Formula; System; Theory; Remark; E_b (positive if bound) vs. interstitial F 3.8 Å into amorphous SiO2, E_F at the valence band maximum of amorphous InGaZnO4 [eV]; F binding energy relative to interstitial F 3.8 Å into a-SiO2, positive if bound, E_F at midgap of a-InGaZnO4 [eV]
oxygen vacancy with incorporated fluorine near the interface between amorphous SiO2 and the amorphous InGaZnO4 beneath it; 0.1 Å into the amorphous SiO2 from interface 2; r2SCAN; "one site in one model; a nearby site is lower; a lower state of another sort isn't counted; not checked against measurements"; 4.10; 4.10